Measurements on unstrained SiC (phase not stated, 6-layer polytype) find a density of 3.22 g/cm³ (ceramic, hot-pressed armor grade SiC-N, mixed 6H, 15R, 3C polytypes). According to HSE06 hybrid DFT, SiC (C2/m) (-3.6% uniaxial strain along [100]) has a lattice parameter along the a axis of 9.741 Å, a b lattice parameter of 3.091 Å, a lattice constant c of 5.609 Å, a theoretical density of 3.188 g/cm^3, an average nearest-neighbor distance of 1.727 Å and a shortest Si–X distance (X in the first shell) of 1.877 Å.